r²SCAN gives Na₂TeO₄ (space group Pbcn) a calculated VBM–CBM gap of 2.8 eV. r²SCAN gives BaGdO₃ (space group R-3c) a calculated VBM–CBM gap of 0.0 eV. r2SCAN+rVV10 predicts that ordered Cd₀.₅Zn₀.₅Te₀.₂₅Se₀.₇₅ (space group C2) has a calculated VBM–CBM gap of 1.3 eV. r²SCAN predicts that Cr₅Ge₃ (space group I4/mcm) has a calculated VBM–CBM gap of 0.0 eV. r²SCAN gives Na₂Si₂S₅ (space group Cmcm) a calculated VBM–CBM gap of 4.0 eV. r2SCAN+U gives MnInGaF₆ (space group P312) a calculated VBM–CBM gap of 3.5 eV. r²SCAN predicts that CaCu₃Pt₄O₁₂ (space group Im-3) has a calculated VBM–CBM gap of 0.7 eV. r²SCAN gives B2 IrAl (space group Pm-3m) a calculated VBM–CBM gap of 0.0 eV.